First-principles data

When the point defect Mn_Si in zinc-blende Si0.5Ge0.5 in F-43m, No. 216 (an ordered alloy, charge -1, spin 2, about Cs symmetry, nucleus: Mn with 4 Ge at 2.46 to 2.52 Å, part of the defect and with the most spin) is calculated with DD-PBE0 on HSE06 geometries (remark: may be spin-contaminated), the ∫(ρ↑ − ρ↓) dV over the atom's Voronoi cell is 4.161 electrons.
We ran PBEsol on HSE06 geometries on the Y_La–Y_La pair in hexagonal La2O3 (charge -1, spin 1/2, about C1 symmetry, nucleus: Y with 7 O at 2.23 to 2.78 Å, part of the defect, 7.2 Å from the atom with the most spin) (remark: the defect's images may have set the spin's place) and found that its ∫(ρ↑ − ρ↓) dV over the atom's Voronoi cell is 0.002 electrons.
When the Bi_Si–Au_Si pair in diamond cubic Si in Fd-3m, No. 227 (charge -1, spin 1/2, about C1 symmetry, nucleus: Si with 4 Si at 2.32 to 2.36 Å, 6.08 Å from the atom with the most spin) is calculated with PBEsol on HSE06 geometries, the ∫(ρ↑ − ρ↓) dV over the atom's Voronoi cell is 0.019 electrons.
When a vanadium atom occupying a Hf lattice site in m-HfO2 (charge +2, spin 1/2, about C1 symmetry, nucleus: Hf with 7 O at 2.02 to 2.25 Å, 2.2 Å from the atom with the most spin) is calculated with HSE06 (remark: a lower, rearranged state exists), the ∫(ρ↑ − ρ↓) dV over the atom's Voronoi cell is -0.007 electrons and the atomic d spin population ρ_d (PAW sphere) is -0.007 electrons.
When the Ga_As–As_Ga pair in zinc-blende GaAs (charge -1, spin 1/2, about C3v symmetry, nucleus: Ga with 1 Ga at 2.39 Å and 3 As at 2.47 to 2.50 Å, 4.63 Å from the atom with the most spin, mean of 3 alike) is calculated with r²SCAN on HSE06 geometries (remark: this charge is never the stable one), the ∫(ρ↑ − ρ↓) dV over the atom's Voronoi cell is 0.003 electrons.
When the point defect Zn_Sn in cassiterite (SnO2) (charge -1, spin 1/2, about Cs symmetry, nucleus: Sn with 6 O at 2.06 to 2.07 Å, 4.8 Å from the atom with the most spin, mean of 2 alike) is calculated with DD-PBE0 on HSE06 geometries, the ∫(ρ↑ − ρ↓) dV over the atom's Voronoi cell is 0.000 electrons.
When interstitial Si in 3C-SiC in F-43m (3C polytype, charge +3, spin 1/2, about C3v symmetry, nucleus: Si with 4 C at 1.81 to 2.00 Å and 1 Si at 2.38 Å, 2.38 Å from the atom with the most spin, mean of 3 alike) is calculated with DD-PBE0 on HSE06 geometries (remark: the cell is far too small for this state), the ∫(ρ↑ − ρ↓) dV over the atom's Voronoi cell is 0.015 electrons.
We ran DD-PBE0 on HSE06 geometries on substitutional technetium on the gallium site in monoclinic Ga2O3 (charge +2, spin 1, on the Ga site with 6 O at a mean 2.00 Å, about C1 symmetry, nucleus: Tc with 6 O at 1.84 to 2.05 Å, part of the defect and with the most spin) and found that its ∫(ρ↑ − ρ↓) dV over the atom's Voronoi cell is 1.599 electrons.